{"compound": "a free-standing (111) film of 2 cation layers cut from polar orthorhombic (Pca21) ZrO2", "system": "polar axis c, with 4 H2O taken up on each face and 1 × (H⁺ taken off on the positive face and H⁺ added on the negative face) per 46 Å² cell", "method": "one-shot HSE06 on r²SCAN+rVV10 orbitals and geometries", "remark": "not checked against measurements; some molecules are loosely bound and turn easily; sensitive to the arrangement of H", "ionisation potential shift relative to the clean slab (measured from the bulk valence band maximum, averaged over the two faces) [eV]": -1.39}
{"compound": "free-standing (011) slab of monoclinic (P21/c) HfO₂ with 8 cation layers", "system": "3 H₂O(ads) per side per cell, cell area 37 Å²", "method": "one-shot HSE06 on r²SCAN+rVV10 orbitals and geometries", "remark": "not checked against measurements; sensitive to the arrangement of H", "ionisation potential shift relative to the clean slab (measured from the bulk valence band maximum, averaged over the two faces) [eV]": -0.47}
{"compound": "unsupported (111) nanosheet comprising 5 cationic layers of orthorhombic Pca21-Hf₀.₅Zr₀.₅O₂", "system": "polar axis c, Hf and Zr in alternate planes, at -1.5% biaxial strain, with 1 × (OH⁻ added on the positive face and H⁺ added on the negative face) per 44 Å² cell", "method": "one-shot HSE06 on r²SCAN+rVV10 orbitals and geometries", "remark": "not checked against measurements; sensitive to the arrangement of H", "ionisation potential shift relative to the clean slab (measured from the bulk valence band maximum, averaged over the two faces) [eV]": -0.64}
{"compound": "a free-standing (110) film of 4 cation layers cut from rutile (P42/mnm) TiO2", "system": "2×1 cell, with 2 HCl taken up on each face per 38 Å² cell", "method": "one-shot HSE06 on r²SCAN+rVV10 orbitals and geometries", "remark": "not checked against measurements; sensitive to the arrangement of H", "ionisation potential shift relative to the clean slab (measured from the bulk valence band maximum, averaged over the two faces) [eV]": 0.00}